Computed values

When gallium-doped ZrO2, monoclinic P21/c polymorph, 6.25% cation-site substitution, 1.56% of O sites vacant as compensation (on a (001) polar-phase template at -3% epitaxial strain, in its own energetically favored orientation, one Zr30Ga2O63 quasirandom configuration) is calculated with PBEsol (remark: not checked against measurements), the theoretical band gap (counting any defect levels) is 3.48 eV. We ran r2SCAN on Au (space group Fm-3m, #225) (shear plane (111), shear direction [-1-12], remaining stresses zero) and found that its stiffness of the softest long-wavelength acoustic mode at a shear strain of 7% is 1.8 GPa. We ran B3LYP-D4/C-PCM on the third transition state (TS3) in the mechanism by which HF breaks the In–P bond of In(OH)2(H2O)-PH2 (a cluster representing InP) in water (3 further explicit waters, etchant at 1 mol/L, a path on which the metal first binds the new group; at this point: In-P breaks) and found that its indium–phosphorus separation along the bond to the leaving group is 3.624 Å and its imaginary-mode frequency ν_i (magnitude) is 56 cm⁻¹. We ran HSE06 on r2SCAN+rVV10 geometries on a (010)-cut slab of θ-Al2O3 (C2/m) with 3 cationic layers and vacuum on both sides (bare slab, Miller indices for a 11.8 × 2.9 × 5.6 Å cell) (remark: not checked against measurements) and found that its energy of the crystal that it was cut from relative to the bulk α (corundum, R-3c) phase is 44.9 meV per cation. We ran PBE0-D3(BJ)/SMD//B3LYP-D4 on the aqueous cleavage of the Si-N bond of Si(OSi(OH)3)(OH)2-NHSiH3 (a cluster model of nitride with silica on it) by H3PO4 (3 added explicit waters, c(etchant) = 1 mol/L, along the associative path) (remark: this method missed its lab check; ωB97M-V's Si-N barriers are far below those from measured etch rates) and found that its ΔG‡ at 25 °C (maximum rise in G from the reactants or any prior minimum) is 25.5 kJ/mol and its log10 of the reaction rate per bond in 1/s from the Eyring equation at 25 °C with 1 M etchant is 8.3. We ran ωB97M-V/SMD//B3LYP-D4 on rupture of the silicon–oxygen bond of the low-k organosilicate model compound Si(CH3)2(OH)-OH by the HF2⁻ anion in an aqueous medium (3 added explicit waters, c(etchant) = 1 mol/L, along the associative path) (remark: this method missed its lab check) and found that its gas-phase electronic term ΔE‡_gas of the Gibbs energy of activation at 25 °C is -40.4 kJ/mol, its solvation part of ΔG_act (continuum model, T = 25 °C) is 49.4 kJ/mol, its ΔZPE term of the free-energy barrier ΔG‡ at 25 °C is 7.4 kJ/mol, its ΔH‡_thermal (25 °C, excl. ZPE) is 3.3 kJ/mol and its contribution of the entropy of activation to ΔG‡ at 25 °C (−TΔS‡) is 42.7 kJ/mol. We ran rev-vdW-DF2 on the band of the O-H stretch of weakly hydrogen-bonded OH bonded to Si (one mode per cell) at the reacting site after the step O-H* + SiH2I2 → O-SiH2I* + HI on OH-terminated amorphous SiO2 (4.1 OH nm⁻²) (cell area 1.5 nm²) (remark: not checked against measurements; one small patch, and a learned potential made the glass; the product may have lower forms) and found that its out-of-plane IR intensity per cell is 10 km/mol. We ran HSE06 ΔSCF on the mean line of the regular Al atoms inside the amorphous Al2O3 in a stack of amorphous Al2O3 film on amorphous Si3N4 (remark: one small model of the interface) and found that its binding energy (BE) of aluminum 2p electrons referred to the top of the valence band of amorphous Si3N4, calibrated using one measured line is 74.36 eV. We ran r2SCAN+rVV10 on wurtzite Al0.75Sc0.25N with Mg on 6.25% of the cation sites and compensating vacancies on 2.08% of the N sites (stress-free, one quasi-random Al33Sc12Mg3N47 cell) and found that its stiffened longitudinal acoustic velocity along c is 9.09 km s⁻¹. When the reaction SiO* → O* + Si* on Al/Sc-terminated Al3Sc(111) is calculated with rev-vdW-DF2, the O–Si distance in the transition state, breaking bond is 2.41 Å, the magnitude of the imaginary vibrational wavenumber at the saddle point, slab kept rigid is 77 cm⁻¹, the net charge on the adsorbate at the saddle point (Bader partitioning) is -2.34 e and the change in forward activation energy on including zero-point energy is 0.00 eV. We ran transition-state theory on RPBE//r2SCAN+rVV10 on the reaction SiH3* + H* → SiH2* + H2(g) (elimination from an adsorbed fragment; the group's H leaves with the other site's H) at two neighbouring top atoms (C-SiH3 and C-H) on otherwise H-covered 4H-SiC(000-1) (0.98 nm² cell) (remark: not checked against measurements) and found that its lg(k/s⁻¹) for passage through the transition state at 1100 °C is 0.5, its lg(k/s⁻¹) for passage through the transition state at 1350 °C is 2.4 and its lg(k/s⁻¹) for passage through the transition state at 1600 °C is 3.9. When an isolated Ir adatom at an In-alloyed A-type step edge on Ir(111) (In in alternate edge sites) is calculated with PBEsol (remark: the adatom is metastable, as it's lower once it enters or rearranges the surface; the added element's arrangement is assumed), the total-energy difference, adatom at the base of the step minus adatom on the terrace is -1.529 eV. When the gas-phase reaction TaOCl3 → TaOCl2 + Cl is calculated with PBE0-D3(BJ), the bond dissociation enthalpy at 298 K is 468.7 kJ/mol and the entropy of reaction at 298 K and 1 bar is 146 J/(mol K). We ran r2SCAN+rVV10 on one F atom + free-standing SV graphene (one C vacancy) (remark: r2SCAN+rVV10 missed the one such barrier measured; only between two bound sites, not for getting free) and found that its energy barrier for passing through the sheet from the landing site is 2.74 eV. We ran rev-vdW-DF2 on r2SCAN+rVV10 geometries on the reaction Si-O + H2O → Si-OH + H-O of one molecule with one Si-O bond in BSG (Si30B8O72, B:Si = 4:15) (one site chosen for a low-lying TS, d(Si–O) = 1.62 Å, ∠Si–O–Si = 149°, 4 O on the attacked Si, 2 Si on the leaving O) (remark: barely checked against measurements; the glass is a bond-switching model; probably about 0.2 eV too low, to judge by coupled cluster on molecules) and found that its barrier height ΔE‡ relative to the infinitely separated molecule and glass is 0.71 eV and its activation barrier ΔE‡ referenced to the molecule's most stable precursor state at the bond is 0.80 eV. When I41/amd TiO2 (anatase) as a freestanding (100) slab 8 cation layers thick (2×1 slab, coverage of 7 H2O per 72 Å² on each face) is calculated with one-shot HSE06 on r2SCAN+rVV10 orbitals and geometries (remark: not checked against measurements; some molecules are loosely bound and turn easily; sensitive to the arrangement of H; one-shot gaps come out too wide in this compound; the k-mesh can miss a band edge), the depth of the bulk conduction band minimum below the mean vacuum level of the two faces is 3.26 eV. We ran rev-vdW-DF2 on CH3C(CH3)O adsorbed on W(110) and found that its adsorption-induced change in zero-point energy is 0 eV, its net charge of the adsorbed species by Bader analysis is -0.95 e, its ΔΦ_ads at an area of 1.14 nm² per adsorbate is -0.57 eV and its top harmonic vibrational frequency of the adsorbed species is 3024 cm⁻¹. When gaseous Ag(OH)⁺ (doublet, cation of: hydroxosilver) is calculated with ωB97X-D3(BJ), the d(Ag–O) is 2.268 Å. When cleavage through a sheet of Sb on Al sites in the (111) plane of Al (space group Fm-3m) (3.63 Sb per nm² or 1 per 4 primitive cells of the plane, neutral cell, cut between atomic planes 2.30 Å apart) is calculated with RPBE on rescaled r2SCAN geometries (remark: not checked against measurements), the relaxed work of separation W_sep (both surfaces combined) is 0.813 J/m^2. We ran PBEsol on the bcc Mo(110)/Mo(110) interface with 3.6 × 10¹⁴ S atoms/cm² between the two sides (written bottom/top, parallel close-packed rows) (remark: the same calculation in r2SCAN missed its lab check; an idealized interface) and found that its work of separation along the weakest cleavage plane is 4.79 J/m^2. We ran PBE0-D3(BJ) on the gas-phase reaction Hf(MeCp)2Me(OMe) → Hf(MeCp)2HMe + HCHO and found that its imaginary frequency of the transition state (absolute value) is 149 cm⁻¹, its d(C-H) of the breaking bond in the transition state is 1.782 Å, its d(Hf-O) of the breaking bond in the transition state is 3.100 Å and its length of the incipient Hf-H bond at the first-order saddle point is 1.897 Å. When randomly distributed H interstitials in Cu (space group Fm-3m, #225) (c = 2.9/100 per lattice site, no phonons, direction-averaged) is calculated with LDA + Kubo-Greenwood on PBEsol geometries (remark: not checked against measurements), the residual electrical resistivity is 3.5 micro-ohm cm and the specific residual resistivity of the defects ρ_0/c is 1.2 μΩ cm per % of sites. When the step along [010] on the Al-terminated (100) surface of RuAl (space group Pm-3m, #221) (vicinal (201), terrace width = 6.0 Å, step height = 1 layer, unreconstructed, minimum-energy edge termination (PBEsol, midpoint μ), CN_min = 6 (Al), Al excess vs bulk + terraces = 0.5 atoms/period, site: Ru with CN = 12, r_cut = 3.09 Å) is calculated with PBEsol, the outward displacement from the bulk position normal to the vicinal surface is 0.10 Å, the average relative bond-length change Δd/d_bulk is -0.4 % and the ε_d − E_F (occupied states only) is -2.48 eV. We ran HSE06 on r2SCAN geometries on an O atom (bonded to 2 In and 2 Zn; 3.20 Å from the defect) at an O vacancy holding one H (charge -1; as H on metal; the missing O was bonded to 1 In, 2 Ga and 1 Zn; nearest metals Ga at 1.3 Å, In at 1.7 Å, Zn at 2.7 Å, Ga at 3.1 Å and Zn at 3.3 Å) in amorphous indium gallium zinc oxide with an atomic ratio of In:Ga:Zn = 2:1:3 (remark: such values missed their lab check; a learned potential made the glass; metals trap two of the electrons, and in HSE06 such forms are almost never as stable as charge +1) and found that its NQCC C_Q for ¹⁷O is 3.13 MHz.